DFT results

DFT-LDA run on AlAs₅Ga₂In₂ (#160), (11-20) facet, t_film = 6.2 Å finished: electron affinity = 4.83 eV